{"formula": "Al₂SeS", "sg": "R3m, rhombohedral", "xc": "PBE+D3(BJ)", "electron effective mass [m_e]": 0.47}
{"formula": "Li4ZrTiSi2O10", "sg": "P4mm", "case": "+1.2% biaxial strain in the (001) plane", "xc": "GGA-PBEsol", "electron effective mass [m_e]": 1.93}
{"formula": "hafnium titanium oxide HfTi₃O₈", "sg": "Cm, monoclinic", "case": "+2% (100) biaxial strain", "xc": "GGA-PBEsol", "electron effective mass [m_e]": 0.66}
{"formula": "lithium bismuth titanium oxide LiBiTi₂O₆", "sg": "Pmm2, orthorhombic", "case": "ε = +2.4% along [100], all other strain components zero", "xc": "GGA-PBE", "remark": "doubtful", "electron effective mass [m_e]": 1.49}